First-principles data

r2SCAN-L gives a neutral Pd-on-Bi antisite in BiPd6Zr (No. 123) (32-atom cell) a DOS within ~0.4 eV of E_F of 0.418 states/eV per atom.
DFT (r2SCAN) gives Ga2B5N6P (No. 160) an a-axis length of 2.848 Å and a lattice parameter c of 49.33 Å.